Computed values

| crystal | case | theory | remark | initial-state oxygen 1s core-electron binding energy minus its mean value in the film without defects [eV] | initial-state O 1s core-level binding energy shift relative to the same atom in the defect-free structure [eV] |
|---|---|---|---|---|---|
| InGaZnO$_{4}$ in the amorphous state | O atom (bonded to 2 Ga and 2 Zn; 3.75 Å from the defect) at an O vacancy holding one H (charge -1; as H on metal; the missing O was bonded to 1 In, 1 Ga and 1 Zn; nearest metals In at 1.9 Å, Ga at 2.1 Å, Zn at 2.1 Å, Ga at 2.8 Å and Ga at 3.2 Å) | r²SCAN | not checked against measurements; a learned potential made the glass; it may ionize in a larger cell; metals trap two of the electrons, and in HSE06 such forms are almost never as stable as charge +1; without the cell's charged background, about 0.2 eV higher per unit of positive charge; with the core hole its sign may differ | -0.30 | -0.15 |